According to PET-OMat-S (machine-learned potential), ordered TlCu$_{3}$Se$_{1.5}$S$_{0.5}$ (space group Cm) (remark: doubtful: the cell and its end members may not have kept one structure) has an alloy formation enthalpy from the C2/m parent compounds TlCu$_{3}$Se$_{2}$ and TlCu$_{3}$S$_{2}$ of 5.084 meV atom⁻¹.